YLaSi<sub>2</sub>O<sub>7</sub> [C2] by PBEsol => isotropic shear modulus μ (Hill approximation) 45.57 GPa, E<sub>VRH</sub> 122.2 GPa, highest zone-center phonon frequency of the computed cell 993.7 cm^-1, VRH Poisson's ratio 0.341, longitudinal sound velocity v<sub>l</sub> (polycrystalline) 6.557 km s⁻¹, v<sub>t</sub> (polycrystal) 3.225 km s⁻¹
Mo<sub>13</sub>W<sub>2</sub> [P-1], (100) face, film thickness 10.2 Å by HSE06 (remark: doubtful: it includes the strain energy of another functional's geometry) => surface energy 3.55 J m-2
V<sub>2</sub>Ti<sub>3</sub>N<sub>4</sub> [C2/m], (001) face, film thickness 12.4 Å by BEEF-vdW => D(E) averaged from about 0.2 eV below to about 0.2 eV above E<sub>F</sub> 0.655 states/eV per atom
CaZnO2 [Pnma], Lu substituting for Ca, 1 in 8 by LDA (remark: doubtful: it includes the strain energy of another functional's geometry) => substitution energy E<sub>sub</sub> 0.11 eV
BaSrO2 [P4/mmm] by SG4 => bulk modulus K 82 GPa
CdK<sub>2</sub>P<sub>2</sub>O<sub>7</sub> [C2/c], sulfur replacing oxygen (site 3 of 4), 1 of 14 replaced by r2SCAN => unit cell dimension a 9.833 angstrom, unit-cell parameter b 5.629 angstrom, lattice constant c 13.01 angstrom, mean separation between the doped site and its nearest neighbour (NN) 1.959 angstrom, ΔV<sub>atom</sub>/V<sub>atom</sub> 4.222 %
Bi<sub>3</sub>Ba [Pm-3m], (111) face, film thickness 11.7 Å by r2SCAN+rVV10 => D(E) averaged from about 0.2 eV below to about 0.2 eV above E<sub>F</sub> 0.544 states/eV per atom
low-temperature chromic iodide, nanosheet, 2-layer by HISS => E<sub>vac</sub> − E<sub>VBM</sub> 6.68 eV